First-principles data

RPBE//r2SCAN+rVV10 predicts that the reaction Hf* + 4 F* + Al(CH3)3(g) → Hf vacancy + HfF3(CH3)(g) + AlF(CH3)2(g) at a top Hf atom (originally bonded to 6 F) on HfF4(100) (surface area of 1.52 nm² per cell) (remark: r2SCAN+rVV10 missed its lab check on which materials etch) has an overall reaction energy per atom removed of 0.94 eV.

rev-vdW-DF2 gives the reaction Ta((CH3)3CN)(N(CH3)2)2N* → Ta((CH3)3CN)(N(CH3)2)N* + N(CH3)2* on N-terminated ε-TaN(10-11) a Ta-N distance in the transition state (breaking bond) of 3.05 Å, a magnitude of the transition state's imaginary frequency (rigid slab) of 53 cm-1, a net Bader charge on the adsorbate in the transition state of -1.21 e and a zero-point correction to the forward barrier of 0.03 eV.

rev-vdW-DF2 predicts that the (11-22) surface plane of vanadium disilicide in #180 (outer planes as cut: VSi2/VSi2/VSi/Si at depths of 0.0/0.3/1.5/1.6 Å) (remark: not checked against measurements) has a surface energy of 2.40 J/m2.

HSE06 ΔSCF on r2SCAN+rVV10 geometries gives a surface O atom (bonded to Hf, and to Zr of the adsorbate; accepting an H bond from O; level with the adsorbate-free surface's top heavy atom) beside the adsorbed product of the step O-H* + Zr(NMe2)4 → O-Zr(NMe2)3* + HNMe2 on hydroxylated monoclinic HfO2(-111), with 2.3 terminal OH and 2.3 bridging OH per nm² (coverage 0.76 per nm²) (remark: its lab check passed, but had no case like this; the product may have lower forms) a core-level O 1s binding energy (from the vacuum level of the adsorbate-free surface, calibrated to one measured line) of 534.92 eV and a core-level O 1s binding-energy shift (relative to the substrate's own line) of -0.27 eV.

DFT (r2SCAN) gives a Zn atom (bonded to 4 O; 3.60 Å from the defect) at an O vacancy holding two H (charge 0; as two H on metals; the missing O was bonded to 2 Ga and 1 Zn; nearest metals Ga at 1.7 Å, Zn at 2.0 Å, Ga at 2.0 Å, Ga at 3.1 Å and In at 3.4 Å) in amorphous multicomponent oxide with In, Ga and Zn cations in a mole ratio of 1:3:2 (remark: such values missed their lab check; a learned potential made the glass) a quadrupole coupling C_Q of ⁶⁷Zn of 24.0 MHz and a field-gradient asymmetry η of 0.28.

ωB97M(2)//PBE0-D3(BJ) predicts that the gas-phase reaction YCp2F → YCp2 + F (remark: not checked against measurements) has a bond dissociation enthalpy at 298 K of 653.9 kJ/mol.

optB88-vdW//rev-vdW-DF2 predicts that the BHCl adsorbate on Ir(111) (remark: the same calculation in rev-vdW-DF2 missed its lab check) has a formation energy (against BH3(g), HCl(g) and H2(g)) of -2.45 eV.

r2SCAN+rVV10//rev-vdW-DF2 gives dissociation of adsorbed MoBr2 into MoBr* and Br* on Si-terminated Mo3Si(110) (remark: the same calculation in rev-vdW-DF2 missed its lab check) an activation barrier from the adsorbed reactant of 0.45 eV.

harmonic transition-state theory on RPBE//rev-vdW-DF2 predicts that Al(CH3CH(CH2)CH3)3Br* → Al(CH3CH(CH2)CH3)2Br* + CH3CH(CH2)CH3* on the Al-terminated Al3Ti(110) surface (remark: only an estimate, as no saddle converged) has a log10 of the forward rate constant in s⁻¹ (200 °C) of 5.1, a log10 of the forward rate constant in s⁻¹ (300 °C) of 6.4, a log10 of the forward rate constant in s⁻¹ (400 °C) of 7.3 and a log10 of the backward rate constant in s⁻¹ (300 °C, per site at unit coverages) of 4.5.

r2SCAN with semicore states predicts that an O atom (bonded to 1 In, 2 Ga and 1 Zn at 1.85 to 2.34 Å) in low-density a-InGaZnO4 (ρ = 5.24 g/cm³) (quenched structure 3, no defects) (remark: such values missed their lab check; a learned potential made the glass) has a quadrupole coupling C_Q of ¹⁷O of 3.39 MHz.

rev-vdW-DF2//r2SCAN+rVV10 gives the removal of one surface atom as H2S(g) on H-decorated MoS2 single layer, 8.6 H adatoms per nm² (surface area of 1.40 nm² per cell) (remark: not checked against measurements; a rebuilt layer, which a real surface needn't reach; an upper bound) a removal energy (at the easiest site found, with any ligands taken from the surface) of -0.32 eV.

DFT (r2SCAN) predicts that C_Al in Ni2Al3 in #164 (1a sublattice of Al) (remark: not checked against measurements) has a formation energy relative to that of C's most stable site (extreme Ni-rich limit, where a native defect costs no energy) of 0.96 eV, a formation energy relative to that of C's most stable site (extreme Al-rich limit, where a native defect costs no energy) of 2.27 eV and a formation energy relative to that of C's most stable site (chemical potentials midway between their two extremes) of 1.45 eV.

DFT-PBEsol gives Re3B in Cmcm (r2SCAN structure, axes a < c < b) a product ρλ of resistivity and mean free path (constant mean free path, along a) of 7.19 ×10⁻¹⁶ Ω m², a product ρλ of resistivity and mean free path (constant mean free path, along b) of 15.4 ×10⁻¹⁶ Ω m², a product ρλ of resistivity and mean free path (constant mean free path, along c) of 8.36 ×10⁻¹⁶ Ω m² and a product ρλ of resistivity and mean free path (constant mean free path, from the conductivity's mean over directions) of 9.27 ×10⁻¹⁶ Ω m².

RPBE//rev-vdW-DF2 gives the elementary step MoO(OH)Br2* + * → MoO2Br2* + H* on tetragonal MoSi2(112) with Si termination (remark: the surface itself rearranges; the saddle is mainly another motion than the bond's breaking; further bonds break past the saddle) an activation barrier from the adsorbed reactant of 1.12 eV.

optB88-vdW//rev-vdW-DF2 predicts that cyclo-C(CH3)CH2CH2CHCHCH adsorbed on Mo(110) (remark: the same calculation in rev-vdW-DF2 missed its lab check) has an adsorption energy (negative if bound) of -2.42 eV and a formation energy (against CH4(g) and H2(g)) of 4.52 eV.

hybrid DFT (HSE06) predicts that As_i in α-germanium telluride (remark: a lower state may be missing; this method missed its lab check) has a lowest stable charge of -1 e.

r2SCAN on r2SCAN+rVV10 geometries predicts that an N atom (bonded to N) of intact adsorbed N2O on a-Al2O3 with F coverage of 7.2 nm⁻² (areal coverage of 0.90 per square nanometer) (remark: one small patch, and a learned potential made the glass; the surface is metastable, as it has a lower form) has a Bader charge of N (ground state) of 0.60 e.

DLPNO-CCSD(T)/CBS//B3LYP-D4 plus ωB97M-V/SMD solvation gives the formation of Si(OH)3(OCH3) and H2O from Si(OH)3(CH3) and H2O2 in aqueous solution (in pure water, 1 M undissociated molecules, continuum solvation only) (remark: checked against only a few measurements) a Gibbs energy of reaction at 25 °C of -336.1 kJ/mol.

DFT-PBEsol predicts that a single Mo adatom on the Cu(100) surface whose outermost layer is one-quarter Zn (remark: not checked against measurements; the added element's arrangement is assumed) has a hopping diffusion barrier in the easiest direction of 0.645 eV and a barrier for exchange with a surface atom of 0.578 eV.

LAK on r2SCAN geometries predicts that an O atom (bonded to 1 In and 3 Zn; 2.80 Å from the defect) at interstitial H (charge -1; as a hydroxyl; nearest metals Zn at 2.5 Å, Zn at 2.5 Å, Zn at 2.6 Å, Zn at 2.8 Å and Zn at 3.0 Å) in amorphous multicomponent oxide with In, Ga and Zn cations in a mole ratio of 1:3:6 (remark: such values missed their lab check; a learned potential made the glass; it may ionize in a larger cell; metals trap two of the electrons, and in HSE06 such forms are almost never as stable as charge +1; the sign means little, as η is near 1) has a quadrupole coupling C_Q of ¹⁷O of -1.78 MHz.

r2SCAN+rVV10 gives perovskite-phase CaTiO3 with Zr occupying 1 of the Ti sites in 8 formula units (stress-free P1 structure) (remark: not checked against measurements) an effective coordination number of Ti of 5.8, a largest displacement of Ti from its ideal site of 0.11 Å, a mean bond length of Zr of 2.062 Å, a shortest bond of Zr of 2.059 Å, an effective coordination number of Zr of 6 and a largest displacement of Zr from its ideal site of 0.01 Å.

r2SCAN-D4//ωB97X-D3(BJ) predicts that the gas-phase dissociative ionization e⁻ + MoOCl(NEt2) → MoCl(NEt2) + O⁺ + 2 e⁻ (remark: not checked against measurements; a ground state's spin is unsure) has a thermochemical threshold energy at 0 K of 20.33 eV.

PW6B95-D3(BJ)//ωB97X-D3(BJ) gives the product complex of the vapor-phase ligand redistribution BBr3 + Zn(C2H5)2 → BBr2CH2CH3 + Zn(C2H5)Br (singlet state) (remark: not checked against measurements) an enthalpy at 298 K relative to the separated reactants of -176.8 kJ/mol.

ωB97M-V/SMD//B3LYP-D4 gives the oxidation of the Si-Si linkage in SiH2(OH)-SiH(SiH3)2 (a molecular model of silicon) in aqueous media with H2O2 as the oxidant (3 additional explicit water molecules, 1 M etchant, stepwise oxidation) (remark: this method missed its lab check) a Gibbs energy barrier at 25 °C (largest rise from the reactants or any minimum reached first) of 90.9 kJ/mol, a log10 of the Eyring rate per bond in s⁻¹ (25 °C, 1 mol/L of etchant) of -3.1 and a log10 of the second-order Eyring rate constant per bond in L mol⁻¹ s⁻¹ (25 °C, dilute limit) of -3.1.

B3LYP-D4/C-PCM predicts that the intermediate in the aqueous cleavage of the Si-H bond of SiH(SiH3)2-H (a cluster model of silicon) by water (helped by HF) (3 further explicit waters, etchant at 1 mol/L, associative path; at this point: adduct) has a Si-H distance (bond to the leaving group) of 1.637 Å, a Si-O distance (new bond) of 1.886 Å and an angle between the new bond and the bond to the leaving group of 176 degrees.

PBEsol + Boltzmann transport with a constant relaxation time predicts that Y5Si3C in P63/mcm (r2SCAN structure) (remark: the same calculation in r2SCAN missed its lab check on Hall coefficients for a constant mean free path; so anisotropic that a polycrystal's value can lie far from the mean) has an ordinary weak-field Hall coefficient at 295 K (negative if electron-like) (field along a) of 10.1 ×10⁻¹⁰ m³/C, an ordinary weak-field Hall coefficient at 295 K (negative if electron-like) (field along c) of -5.53 ×10⁻¹⁰ m³/C and an ordinary weak-field Hall coefficient at 295 K (negative if electron-like) (averaged over directions) of 4.87 ×10⁻¹⁰ m³/C.

r2SCAN+rVV10 predicts that the reaction CH3* + H* → CH4(g) (recombinative desorption) at two neighbouring top atoms (Ga-CH3 and Ga-H) on otherwise H-passivated GaN(0001) slab in which one Sc replaces the nearest like top-layer atom not bonded to the reactive site (0.75 ML H coverage, 1.05 nm² surface cell) (remark: the surface rearranged as it relaxed) has a Bader charge of the reacting H atom at the transition state of 0.08 e and a Bader charge of the reacting C atom at the transition state of -0.44 e.

RPBE//r2SCAN+rVV10 gives the reaction GeH4(g) + Cl* → GeH3* + HCl(g) (exchange with a surface group; the two bonds swap partners) at a surface Si atom on Cl/Si(001)-(2×1) (A = 2.36 nm² per surface cell) (remark: not checked against measurements; includes a rearrangement after desorption) an overall barrier (largest rise from any state to a later one, desorption included) of 2.57 eV.

scalar-relativistic ωB97M-V gives the Mo + Ba system (two neutral atoms in free space) (lowest potential curve found, separated-atom asymptote set to zero) (remark: not checked against measurements) an interaction energy (0.35 Å apart) of 8792.8 eV, an interaction energy (0.4 Å apart) of 6059.9 eV, an interaction energy (0.45 Å apart) of 4367.5 eV, an interaction energy (0.5 Å apart) of 3241.1 eV, an interaction energy (0.6 Å apart) of 1848.8 eV and an interaction energy (0.7 Å apart) of 1071.0 eV.

DFT (r2SCAN) predicts that the (Mg_Si + H_i) complex in quartz (silica) in #154 (charge -1, C1 symmetry, local vibrational mode: the 3rd highest of 3, mostly of atoms other than the defect's H, in a phonon gap) has a share of the mode's kinetic energy (on an O 0.98 Å from the defect's H) of 0.53 and a share of the mode's kinetic energy (on a nearby Si) of 0.38.

DFT (r2SCAN) predicts that a Si atom (bonded to 4 O at 1.60 to 1.68 Å; 3.3 Å into the amorphous SiO2 from the electrode's outer plane) in a stack of TiN(001)/amorphous SiO2/TiN(001) with an excess of 1.7 O atoms nm⁻² (remark: one small model of the interface) has a Bader charge of Si (ground state) of 3.34 e and a gain of electrons on the atom with a core hole (in the bands within about 1 eV of the Fermi level) of 0.01.

DFT-PBEsol predicts that randomly distributed Co vacancies in cobalt aluminide in #221 (6% of Co sites, equivalent to 2.8 per 100 total lattice sites) has a density of 6.13 g/cm³ and a volume change from the perfect crystal with as many sites (uncertain by 0.5 points or more) of -0.3 %.